Within r2SCAN+rVV10, InGa3Te4 in #186 is found to have a formation enthalpy of -0.4 eV per atom.
In10RhS10 in #55 was studied in r2SCAN+rVV10, where its formation enthalpy equals -0.6 eV per atom.
Cs2Nb3O5Cl7 in C2/c was studied in r2SCAN+rVV10, where its formation enthalpy equals -2.4 eV per atom.
Na3Sc2AlSe6 in C2/m was studied in r2SCAN, where its formation enthalpy equals -1.6 eV per atom.
Within r2SCAN, Sr5In3 in #193 is found to have a formation enthalpy of -0.4 eV per atom.
Ti4W2Ge5 in Ibam was studied in r2SCAN, where its formation enthalpy equals -0.4 eV per atom.
YScB4 in #191 was studied in r2SCAN, where its formation enthalpy equals -0.8 eV per atom.
C9H15NO in #4 was studied in r2SCAN+rVV10, where its formation enthalpy equals -0.2 eV per atom.
Within r2SCAN, LaZn2Ge2 in I4/mmm is found to have a formation enthalpy of -0.5 eV per atom.
CoPSe in Pca21 was studied in r2SCAN, where its formation enthalpy equals -0.5 eV per atom.
Within r2SCAN+rVV10, RbLiTiCl6 in #149 is found to have a formation enthalpy of -2.0 eV per atom.
Within r2SCAN+rVV10, RbAgNpBr6 in #163 is found to have a formation enthalpy of -1.4 eV per atom.
BiCuMgS3 in #11 was studied in r2SCAN, where its formation enthalpy equals -0.7 eV per atom.
Within r2SCAN+rVV10, Ag2NiV2Te6 in #2 is found to have a formation enthalpy of -0.2 eV per atom.
Ba5Sr2Ca5 in #12 was studied in r2SCAN, where its formation enthalpy equals 0.0 eV per atom.
Within r2SCAN+rVV10, Rb2AuBr7 in I4/mmm is found to have a formation enthalpy of -0.9 eV per atom.